DFT results

## MnZn (Pm-3m, #221), ε_biax = +2% in the (110) plane
r2SCAN meta-GGA results
remark: doubtful
energy difference ΔE with respect to the unstrained lattice: 7.931 meV/atom
average in-plane stress (tensile positive): 4.050 GPa

## SbInSe2Te, sheet, +2% biaxial strain in its plane
DFT (PBEsol) results
energy difference ΔE with respect to the unstrained lattice: 5.931 meV/atom
avg. in-plane σ2D (tension > 0): 1.596 N/m

## La2TaAsO8 (Cm, #8), ε_biax = -1% in the (001) plane
DFT (PBEsol) results
energy difference ΔE with respect to the unstrained lattice: 0.954 meV/atom
average in-plane stress (tensile positive): -1.072 GPa

## Ba2ZrTiO6 (Pmm2), +2.25% shear strain between [001] and [100]
PET-OMat-S (machine-learned potential) results
remark: doubtful: the cells may differ in a second way, such as a distortion that only some of them made, so their differences needn't come from the stated change
energy difference ΔE with respect to the unstrained lattice: -4.226 meV/atom
shear stress τ: 1.339 GPa

## ordered YSc0.5In0.5N2 (C2/m, #12), ε_biax = -1% in the (100) plane
DFT-LDA results
energy difference ΔE with respect to the unstrained lattice: 3.364 meV/atom
average in-plane stress (tensile positive): -4.283 GPa

## ordered In0.5GaAl0.5O3 (R3, #146), ε_biax = -1.2% in the (0001) plane
DFT (PBEsol) results
energy difference ΔE with respect to the unstrained lattice: 4.319 meV/atom
average in-plane stress (tensile positive): -5.425 GPa

## hexagonal MnNiGe, +1.5% strain applied along the [1-100] axis
MACE-MPA-0 (machine-learned potential) results
energy difference ΔE with respect to the unstrained lattice: 1.610 meV/atom
uniaxial normal stress (compression negative): 2.598 GPa

## LaY (P-6m2), +3.6% biaxial strain in the (0001) plane, other dimensions held
SCAN results
remark: doubtful
energy difference ΔE with respect to the unstrained lattice: 17.34 meV/atom